Formula  Symmetry  Case  Functional  Remark  Calculated band-gap energy [eV]  experiment
mercury(I) sulfate (Hg2SO4)  P2/c  -  optB86b-vdW  -  2.06  -
KY(TeO3)2  Pnma  using the r²SCAN-relaxed structure  DD-r2SCANH with spin-orbit coupling  -  5.54  -
A15 V3Sn  Pm-3n  -  PBEsol  -  0.00  band gap 0 eV (A15, a metal, no gap)
cadmium antimonide (CdSb)  Pbca  lattice parameters and atomic positions from r2SCAN+rVV10  DD-r2SCANH  without spin–orbit coupling, which may invert its bands  0.52  band gap 0.48 eV (orthorhombic)
cubic double perovskite barium zinc tungstate  -  -  PBEsol  -  2.98  -
CsCl-type TlBr  Pm-3m  -  LAK  -  2.69  band gap 2.7 eV (CsCl type, approximate)
Pb3BiV3O12  Cc  using the r²SCAN-relaxed structure  DD-RSH-CAM with spin-orbit coupling  -  4.41  -
cubic thoria  -  using the r²SCAN-relaxed structure  HSE06  -  6.12  band gap 5.5 eV (approximate)
Li2SO4·H2O  P21  -  MS2  -  6.24  -
chalcopyrite AgAlSe2  I-42d  -  BEEF-vdW  -  1.24  band gap 2.55 eV (chalcopyrite)
lanthanum copper oxytelluride (LaCuOTe)  P4/nmm  using the r²SCAN-relaxed structure  an optimally tuned hybrid with spin-orbit coupling  -  2.30  band gap 2.3 eV (ZrCuSiAs type, direct)
CsYZnSe3  Cmcm  -  HSE06  -  3.13  optical gap 2.41 eV (orthorhombic, (010) face)